Task: estimate the PBEsol on HSE06 geometries result for the Ti_Zr–O_i pair in monoclinic ZrO2 (space group P2_1/c, no. 14) (charge -1, spin 1/2, about C1 symmetry, nucleus: Zr with 8 O at 2.07 to 2.36 Å, 2.2 Å from the atom with the most spin) (remark: this charge is never the stable one).
Answer: quadrupole coupling eQVzz/h of ⁹¹Zr 17.9 MHz and net spin on the atom (in its Voronoi cell) -0.010 electrons